{"formula": "Hg3Zn2Se5", "sg": "Cm", "case": "+2% uniaxial strain along [100]", "xc": "Stillinger-Weber (force field)", "volume per atom [Å3/atom]": 26.1}
{"formula": "ZnIr3Mn2", "sg": "P4/mmm", "case": "on the lattice of W2Ir3Zn", "xc": "DFT-PBEsol", "average DOS within approximately ±0.2 eV of the Fermi level [states/eV per atom]": 0.887, "spin polarization around the Fermi energy [%]": 14.99, "maximum atom-resolved spin moment [μ_B]": 2.696}